Calculated properties

Formula & System & Theory & Remark & Result \\
\hline
hydroxylated HfO$_{2}$ (monoclinic) ($\bar{1}$11), 2.3 terminal + 2.3 bridging OH/nm^2 & reaction O-SiMe2(NMe2)* + H2O → O-SiMe2(OH)* + HNMe2 (co-reactant's ligand exchange; following O-H* + SiMe2(NMe2)2 → O-SiMe2(NMe2)* + HNMe2; the grafted Si is bonded to one O of the surface), surface cell area 1.31 nm² & r2SCAN+rVV10 & - & transition-state interatomic distance of the Si–N bond broken in the reaction 1.90 Å; lower limit of the transition-state imaginary frequency 320 cm⁻¹ \\
bare Cu(100) & reaction SiMe3(NMe2) → SiMe3* + NMe2* (SiMe3(NMe2) = (dimethylamino)trimethylsilane), 1.01 nm² cell & r2SCAN+rVV10 & - & Si–N separation at the saddle point for the bond that breaks 2.33 Å; TS imaginary frequency (lower bound) 189 cm⁻¹ \\
β-Si3N4(0001) with 6.0 NH2 and 6.0 NH per nm² & reaction Hf-N-H* + SiH2Cl2 → Hf-N-SiH2Cl* + HCl (next cycle's ligand exchange; following N-H* + HfCl4 → N-HfCl3* + HCl and then N-HfCl3* + NH3 → N-HfCl2(NH2)* + HCl and then N-HfCl2(NH2)* + NH3 → N-HfCl(NH2)2* + HCl and then N-HfCl(NH2)2* + NH3 → N-Hf(NH2)3* + HCl; the grafted Hf is bonded to one N and two NH2 of the surface), 1.50 nm² cell & r2SCAN+rVV10 & other bonds change too; the saddle covers only part of the step & d(Si–N) at the TS (bond formed) 1.71 Å; transition-state interatomic distance of the N–H bond broken in the reaction 1.71 Å; transition-state interatomic distance of the Si–Cl bond broken in the reaction 2.94 Å; lower limit of the transition-state imaginary frequency 48 cm⁻¹ \\
disordered RuO2 layer on Ru(0001), with 3.8 OH per nm² (a model of ruthenium's native oxide) & reaction SiMe2(NMe2)2 → SiMe2(NMe2)* + NMe2* (SiMe2(NMe2)2 = bis(dimethylamino)dimethylsilane), 1.57 nm² cell & r2SCAN+rVV10 & one patch of a glass that a learned potential made & Si–N separation at the saddle point for the bond that breaks 2.32 Å; TS imaginary frequency (lower bound) 169 cm⁻¹ \\
0.25 ML O(hcp)/Ru(0001) in the (2×2) phase & reaction SiMe3(NMe2) → SiMe3* + NMe2* (SiMe3(NMe2) = (dimethylamino)trimethylsilane), 1.01 nm² surface unit cell & r2SCAN+rVV10 & - & Si–N separation at the saddle point for the bond that breaks 2.28 Å; TS imaginary frequency (lower bound) 74 cm⁻¹ \\